Computed values

With rev-vdW-DF2, we obtain for Rh2PtAl (I-4m2) an electronic density of states near the Fermi level (within about 0.4 eV) of 1.001 states/eV per atom.
Calculations on a neutral In-on-Au antisite in Sr2IrAuIn4 (Amm2) (32-atom cell) with r²SCAN yield an electronic density of states near the Fermi level (within about 0.4 eV) of 0.432 states/eV per atom.
Calculations on a neutral Ni vacancy in Hf2TiNi4Si4 (Immm) (33-atom simulation cell) with PBEsol yield an electronic density of states near the Fermi level (within about 0.4 eV) of 0.444 states/eV per atom.
With HSE06, we obtain for a substitutional B impurity at the Ge site (5-fold site) in CaGe2O5 (Pbam) (site fraction 1/8) a computed E_LUMO − E_HOMO of 2.009 eV, a net spin magnetic moment per cell of 1 μB and a maximum site-projected spin moment of 0.462 μB.
With r²SCAN+D3(BJ)-ATM, we obtain for neutral antisite Zn on the Au sublattice (8-fold site) in SrAu4Zn6 (P-6m2) (33-atom simulation cell) an electronic density of states near the Fermi level (within about 0.4 eV) of 0.350 states/eV per atom.
Calculations on the (010) surface of MnAlB (C2/m) (4.4 Å film) with r²SCAN yield an electronic density of states near the Fermi level (within about 0.2 eV) of 0.390 states/eV per atom, a spin polarization near E_F of -6.20 % and a maximum site-projected spin moment of 2.759 μB.
With PBEsol, we obtain for a neutral Ni vacancy (site 1 of 3) in WNi7 (P-6m2) (24-atom simulation cell) (remark: doubtful: the average over energy may be far from the value at the Fermi level itself, and can even change the other way) an electronic density of states near the Fermi level (within about 0.4 eV) of 1.235 states/eV per atom.
Calculations on neutral antisite Ti on the Mo sublattice (next to 8 Mo) in Ti2VMo5 (I4/mmm) (32-atom simulation cell) with MVS yield an electronic density of states near the Fermi level (within about 0.4 eV) of 1.109 states/eV per atom.
With r²SCAN, we obtain for YZrHCl (R3m) a cell parameter a of 3.537 Å and a c lattice constant of 22.16 Å.
With r²SCAN0, we obtain for InGa4As2Sb3 (Cm) a computed widest band gap in the vicinity of the Fermi level of 1.348 eV and a computed E_LUMO − E_HOMO of 1.348 eV.
With vdW-DF, we obtain for Sb substituting for Sn in BaPtGaSn2 (I4mm) (25% Sb) an electronic density of states near the Fermi level (within about 0.4 eV) of 0.354 states/eV per atom.
With PBEsol, we obtain for Al substituting for Si (6-fold site) in TiCoSi4 (R-3m) (1 in 16) an electronic density of states near the Fermi level (within about 0.4 eV) of 0.360 states/eV per atom.
Calculations on the (10-11) surface of Ta2Mo5 (R-3m) (d_slab = 11.4 Å) with optB86b-vdW yield a computed electronic band gap of 0.00 eV.
Calculations on a substitutional Ag impurity at the Cd site in MgCdZn2S4 (P3m1) (site fraction 1/4) with r²SCAN yield a cell parameter a of 3.910 Å, a c lattice constant of 13.01 Å, a ⟨d⟩ from the doped site to its 4 NNs of 2.475 Å and a lattice volume change on a per-atom basis of -0.884 %.
With PBEsol, we obtain for Ta2Pt2AlIn (P-4m2) a Debye temperature (elastic) of 305.7 K.
Calculations on a substitutional Zr impurity at the Hf site in Hf3Ti3GeSi2 (P31m) (site fraction 1/9) with HSE06 yield a substitution energy E_sub of -0.19 eV.
Calculations on Ba3SnCl2 (Immm) with PBEsol yield a Debye temperature (elastic) of 160.5 K.
With HSE06, we obtain for the (11-20) surface of Li2ZrF6 (P-31m) (d_slab = 10.0 Å) a computed electronic band gap of 8.08 eV.
Calculations on TiNiCu4Al2 (Pmmm) (+1% biaxial strain in the (010) plane, {100} in the parent tetragonal cell) with PBEsol yield a cell parameter a of 3.491 Å, a b of 5.260 Å and a c lattice constant of 5.533 Å.
Calculations on a slab cut parallel to the (001) plane of Ru2Co3 (≈13-Å-thick layer, film plane {110} in the underlying cubic frame) with PBEsol yield a magnetic moment per atom of 0.77 μB/atom.
Calculations on the (101) surface of GdFe2B2 (I4/mmm) (10.0 Å film) with HSEsol (remark: doubtful) yield a vacuum work function of 4.84 eV.
Calculations on the (110) surface of Ti2Fe (I4/mmm) (d_slab = 6.3 Å) with r²SCAN yield a surface energy σ of 2.17 J/m².
Calculations on ordered AlAs0.5Sb0.5 (I-42d) with LDA (remark: doubtful: it includes the strain energy of another functional's geometry) yield an E_f of -0.31 eV atom⁻¹.
With r²SCAN+D3(BJ)+SOC, we obtain for S substituting for N in LaIr2B2N (I4/mmm) (1 in 5) a substitution energy E_sub of 0.73 eV.